Calculated properties

Within HSE06 on r²SCAN+rVV10 geometries, an unsupported 6-cation-layer HfO2 (100) slab cleaved from the monoclinic P21/c phase (each surface carrying 1 added HF per 27 Å²) (remark: not checked against measurements; sensitive to the arrangement of H; the k-mesh can miss a band edge) is found to have an electron affinity (from the bulk band edge, mean of both faces) of 3.44 eV. Within r²SCAN+rVV10, an unsupported 8-cation-layer Hf0.5Zr0.5O2 (110) slab cleaved from the monoclinic P21/c phase (clean (1×2) slab, Hf planes alternating with Zr planes) (remark: not checked against measurements; the k-mesh can miss a band edge) is found to have an electron affinity (from the bulk band edge, face with the higher vacuum level) of 1.83 eV and an electron affinity (from the bulk band edge, face with the lower vacuum level) of 1.79 eV. Within r²SCAN+rVV10, a free-standing (010) film of 6 cation layers cut from monoclinic (P21/c) ZrO2 (2×1 cell, bare) (remark: not checked against measurements; the k-mesh can miss a band edge) is found to have an electron affinity (from the bulk band edge, mean of both faces) of 3.94 eV. Within one-shot HSE06 on r²SCAN+rVV10 orbitals and geometries, a free-standing (10-10) film of 6 cation layers cut from wurtzite (P63mc) ZnO (2×1 cell, with 2 NH3 taken up on each face per 34 Å² cell) (remark: not checked against measurements; sensitive to the arrangement of H; the k-mesh can miss a band edge) is found to have an electron affinity (from the bulk band edge, mean of both faces) of 3.01 eV. Within r²SCAN+rVV10, a substrate-free ultrathin film of anatase-type TiO2 (parent space group I41/amd, (100) orientation, 8 cation layers) (2×1 supercell, 7 H2O adsorbed on each surface per 72 Å² cell) (remark: not checked against measurements; some molecules are loosely bound and turn easily; sensitive to the arrangement of H; the k-mesh can miss a band edge) is found to have an electron affinity (from the bulk band edge, mean of both faces) of 4.08 eV.